Computed values

crystal	space group	system	theory	remark	result	expt.
orthorhombic alumina	Pbcn	(001) facet	r2SCAN	-	surface energy 2.0 J/m2	Al2O3 (phase not stated): mean surface energy 0.905 J/m² (polycrystal)
tetragonal thulium oxyiodide	P4/nmm	-	r2SCAN+D4	-	density 7.50 g/cm³; energy above competing phases -110 meV/atom	-
orthorhombic Ti2NbSn	Cmcm	-	r2SCAN	-	volume 18 Å³/atom	-
Na2MnGeO4	Pc	-	r2SCAN	-	largest atomic moment 3.97 μB; magnetisation 0.00 T; lead of parallel spins over the best other order -2 meV per magnetic atom	-
tetragonal MgHgSi2P4	I-4	-	ensemble Monte Carlo (on r2SCAN's valleys corrected by HSE06)	with couplings borrowed from higher states	fall of the electrons' velocity between the field of its maximum and twice that field 12 %; maximum drift velocity of electrons 1.09 10⁷ cm/s; field at which electrons reach 90% of their maximum velocity 38 kV/cm; electron mobility along the field by Monte Carlo 480 cm²/(V s); mean energy of electrons at 100 kV/cm 0.232 eV; mean velocity of electrons over their first 50 nm at 100 kV/cm 1.31 10⁷ cm/s	-
monoclinic Ni5Cu6	C2/m	-	r2SCAN, with independent particles	-	film's extinction coefficient k at 365 nm 2.71; film's refractive index n at 365 nm 1.63	-
Cr3S4-type FeTi2S4	C2/m	-	r2SCAN	-	calculated band gap 0.0 eV	-
Co2FeGa	Fm-3m	-	Meep, on r2SCAN	-	contrast of the mask's dense lines 97.5 %; mask's difference in best focus between two pitches 6.2 nm	-
orthorhombic TaRh2	Pnma	-	r2SCAN	-	net magnetic moment 0.0 μB/atom	-
hexagonal BaMg3Zn2	P6/mmm	-	r2SCAN	-	net magnetic moment 0.0 μB/atom	-
tetragonal Nb2MnB2	P4/mbm	-	r2SCAN	-	net magnetic moment 0.0 μB/atom	-
cubic Mn7Fe	Im-3m	(310) facet	r2SCAN	-	surface energy 1.8 J/m2	-
AgCdGaTe3	I-42d	-	HSE06	-	calculated band gap 1.2 eV	-
ScCuGe	P-62m	-	r2SCAN, from the optical spectrum	-	plasma energy of the free electrons 1.83 eV	-
orthorhombic ZnInAsSe	Pmn2_1	temperature: 300	r2SCAN+rVV10	-	lattice thermal conductivity in its best direction at 300 K by the Boltzmann equation in r2SCAN 10.46 W/(m K); mean lattice thermal conductivity with one isotope of each element at 300 K by the Boltzmann equation in r2SCAN 10.27 W/(m K); share of the heat-carrying phonons' scattering that is by four-phonon collisions at 300 K by the Boltzmann equation in r2SCAN 14.1 %; free path beyond which half of the heat is carried at 300 K by the Boltzmann equation in r2SCAN 161.2 nm; lattice thermal conductivity along a at 300 K by the Boltzmann equation in r2SCAN 10.46 W/(m K); lattice thermal conductivity along b at 300 K by the Boltzmann equation in r2SCAN 10.36 W/(m K)	-
monoclinic Li2MnO3	-	-	r2SCAN+rVV10	-	shear modulus 95 GPa; Young's modulus 229 GPa	-